DFT results

With r²SCAN, we obtain for monoclinic K$_{2}$AcLuSe$_{4}$ (potassium actinium lutetium selenide) (space group P2/m) a low-frequency dielectric constant of 12.3.

With r2SCAN+SOC, we obtain for cubic ordered Sr$_{0.5}$Ca$_{0.5}$Ag (space group Fm-3m) a cell volume per atom of 27.4 Å³/atom.